Simulation summary

Crystal, Space group, System, Method, Remark, Result
Lu2Pd6Sc3Y, Immm, -, r2SCAN, -, DOS within ~0.4 eV of E_F 0.599 states/eV per atom; max. Γ phonon freq. (computed cell) 220.3 cm⁻¹; alloy formation enthalpy from the Fm-3m parent compounds YScPd2 and LuScPd2 0.531 meV atom⁻¹
β-As2Co2O7(110) surface, -, 14.9 Å thin film, HISS, -, total magnetic moment per atom 0.55 Bohr magnetons per atom
Al5Co2NiRu2(010) surface, Amm2, 6.1 Å thin film, HSE06, -, DOS within ~0.2 eV of E_F 0.302 states/eV per atom; spin polarization near E_F 9.12 %; largest local spin magnetic moment μ_spin 1.827 μB
CdHg3Te4, Amm2, "Bi substitutional on Hg (site 1 of 2), sublattice concentration 1/12", r2SCAN, -, substitutional energy 1.19 eV
InZr2, P63/mmc, "neutral interstitial H, Zr-rich environment, 36 atoms per supercell", r2SCAN, -, energy of formation -0.40 eV
Mg3O6W, R-3, "Mo substitutional on W (site 1 of 2), sublattice concentration 1/4", r²SCAN+D3(BJ)-ATM, -, substitutional energy 1.27 eV
Ir6RuV, P4/mmm, -, r²SCAN-L, -, DOS within ~0.4 eV of E_F 0.937 states/eV per atom
IrZn2Ge, P63/mmc, "(0001) surface, 4.1 Å film", r²SCAN+rVV10, doubtful: it includes the strain energy of another functional's geometry, surface energy γ 1.53 J/m²